DFT results

We ran TASK on a sheet of W2SeTe3 (space group P2/m) (2 layers) and found that its calculated smallest direct gap is 1.307 eV. We ran r2SCAN meta-GGA on the (100) surface plane of Sr2CdAs2 (space group Cmc21) (8.8 Å film) and found that its calculated smallest direct gap is 0.726 eV. When the (100) surface plane of TaMo6 (space group I4/mmm) (7.9 Å film) is calculated with DFT (PBEsol), the density of states within about 0.2 eV of the Fermi level is 1.162 states/eV per atom. We ran rMS-RPBEl on the (10-10) surface plane of La6AlSb2 (space group P-62m) (7.3 Å film) (remark: doubtful: it includes the strain energy of another functional's geometry) and found that its surface energy is 0.79 J/m2. When Ba3Mn2WO9 (space group P-3m1) is calculated with r2SCAN meta-GGA, the largest spin moment on one atom is 3.579 μB. When the (11-20) surface of Hg2Zn3Se2Te3 (space group R3m) (8.6 Å film) is calculated with DFT-LDA (remark: doubtful: it includes the strain energy of another functional's geometry), the surface energy is 0.35 J/m2. When KLiNb2O6 (space group R3) is calculated with DFT (PBEsol), the hole mass (harmonic mean over directions) is 3.173 m_e, the shear modulus (Hill average) is 25.72 GPa, the Young's modulus (Hill average) is 66.29 GPa, the highest zone-centre vibration of the computed cell is 774.3 cm⁻¹, the Poisson's ratio (Hill average) is 0.289 and the longitudinal speed of sound in a polycrystal is 4.880 km/s. When a neutral Cu-on-Ru antisite in Sc4RuCu2Zn (space group R-3m) (32-atom cell) is calculated with HSE06 hybrid DFT, the density of states within about 0.4 eV of the Fermi level is 0.521 states/eV per atom.